Calculated properties

Q: What does SevenNet-l3i5 (machine-learned potential) give for Y3PS2 in P-3m1?
A: The formation energy is -1.92 eV per atom.